Computed values

crystal & space group & functional & calculated VBM–CBM gap [eV] \\
\hline
KNa2Sn2Br7 & Imm2 & HSE06 hybrid DFT & 1.52 \\
monoclinic In$_2$NpCl$_4$F$_2$ & C2/m & HSE06 hybrid DFT & 2.60 \\
Cs₂RuCl₄F₂ & I4/mmm & HSE06 hybrid DFT & 2.35 \\
NaNpF6 & Fm-3m & HSE06 hybrid DFT & 3.50 \\